Calculated properties

pristine (10-10) face of AlN, ordered monolayer of the thiol C11H24OS (R-SH → RS* + H*, R = 11-hydroxyundecyl, H* on a surface anion), 3.24 molecules/nm², 1 per cell | optB88-vdW on rev-vdW-DF2 geometries (remark: not checked against measurements) | SAM formation energy per molecule vs the unfunctionalized surface and gas-phase precursor (negative if exothermic) -4.29 eV
clean Cu(100), ordered monolayer of the thiol C7H8S (R-SH → RS* + ½ H2, R = benzyl), 4.51 molecules/nm², 2 per cell | BEEF-vdW on rev-vdW-DF2 geometries (remark: not checked against measurements; without the metal adatoms that real thiolates bind) | SAM formation energy per molecule vs the unfunctionalized surface and gas-phase precursor (negative if exothermic) -1.23 eV
bare Re(0001), ordered monolayer of the carboxylic acid C5H10O2 (R-COOH → RCOO* + ½ H2, R = butyl), 3.81 molecules per nm², 1 per cell | r²SCAN+rVV10 on rev-vdW-DF2 geometries (remark: not checked against measurements) | SAM formation energy per molecule vs the unfunctionalized surface and gas-phase precursor (negative if exothermic) -1.91 eV | WF of the uncoated surface 5.18 eV
uncoated rutile-phase SnO2(110), ordered monolayer of the phosphonic acid C6H7O3P (R-PO(OH)2 → RPO3H* + H*, R = phenyl, H* on a surface anion), 4.66 molecules/nm², 2 per cell | rev-vdW-DF2 (remark: not checked against measurements; sensitive to the slab's thickness; not every molecule is bonded to the surface; protons moved, so the layer isn't quite the equation's product) | SAM formation energy per molecule vs the unfunctionalized surface and gas-phase precursor (negative if exothermic) -2.74 eV | monolayer formation energy per unit area from the uncoated surface and the gas (negative if favourable) -12.8 eV/nm²
bare Mo(110), ordered monolayer of the alcohol C4H10O (R-OH → RO* + ½ H2, R = butyl), 3.58 molecules per nm², 1 per cell | rev-vdW-DF2 (remark: not checked against measurements) | SAM formation energy per molecule vs the unfunctionalized surface and gas-phase precursor (negative if exothermic) -2.02 eV | monolayer formation energy per unit area from the uncoated surface and the gas (negative if favourable) -7.2 eV/nm² | WF of the uncoated surface 4.84 eV
clean Al(111), ordered monolayer of the alcohol C12H26O (R-OH → RO* + ½ H2, R = dodecyl), 4.15 molecules/nm², 2 per cell | optB88-vdW on rev-vdW-DF2 geometries (remark: not checked against measurements; a thicker slab binds a little more weakly) | SAM formation energy per molecule vs the unfunctionalized surface and gas-phase precursor (negative if exothermic) -2.60 eV
bare Rh(111), ordered monolayer of the alkyne C20H38 (R-C≡CH → RCC* + ½ H2, R = octadecyl), 4.6 molecules per nm², 2 per cell | BEEF-vdW on rev-vdW-DF2 geometries (remark: not checked against measurements) | SAM formation energy per molecule vs the unfunctionalized surface and gas-phase precursor (negative if exothermic) -2.68 eV | WF of the uncoated surface 5.36 eV
bare WC(0001), ending in W, ordered monolayer of the carboxylic acid C13H26O2 (R-COOH → RCOO* + ½ H2, R = dodecyl), 3.9 molecules/nm², 2 per cell | rev-vdW-DF2 (remark: not checked against measurements; a carboxylate has bent over, and binds through its carbon too) | SAM formation energy per molecule vs the unfunctionalized surface and gas-phase precursor (negative if exothermic) -2.88 eV | monolayer formation energy per unit area from the uncoated surface and the gas (negative if favourable) -11.3 eV/nm²
bare θ-TaN(0001), ending in Ta, ordered monolayer of the phosphonic acid C18H39O3P (R-PO(OH)2 → RPO3H* + ½ H2, R = octadecyl), 3.36 molecules per nm², 1 per cell | optB88-vdW on rev-vdW-DF2 geometries (remark: not checked against measurements; the uncoated surface has a lower, rebuilt form; a packing that reacted further is lower, so the layer may not last) | SAM formation energy per molecule vs the unfunctionalized surface and gas-phase precursor (negative if exothermic) -5.04 eV
pristine (10-10) face of GaN, ordered monolayer of the phosphonic acid C11H25O4P (R-PO(OH)2 → RPO3H* + H*, R = 11-hydroxyundecyl, H* on a surface anion), 4.06 molecules/nm², 2 per cell | BEEF-vdW on rev-vdW-DF2 geometries (remark: not checked against measurements; protons moved, so the layer isn't quite the equation's product) | SAM formation energy per molecule vs the unfunctionalized surface and gas-phase precursor (negative if exothermic) -4.68 eV
bare Pt(111), ordered monolayer of the carboxylic acid C8H8O2 (R-COOH → RCOO* + ½ H2, R = benzyl), 5 molecules per nm², 2 per cell | rev-vdW-DF2 (remark: not checked against measurements) | SAM formation energy per molecule vs the unfunctionalized surface and gas-phase precursor (negative if exothermic) -0.53 eV | monolayer formation energy per unit area from the uncoated surface and the gas (negative if favourable) -2.7 eV/nm² | WF of the uncoated surface 5.99 eV
pristine (100) face of ZrN, ordered monolayer of the phosphonic acid C6H7O3P (R-PO(OH)2 → RPO3H* + ½ H2, R = phenyl), 3.18 molecules/nm², 1 per cell | optB88-vdW on rev-vdW-DF2 geometries (remark: not checked against measurements) | SAM formation energy per molecule vs the unfunctionalized surface and gas-phase precursor (negative if exothermic) -4.47 eV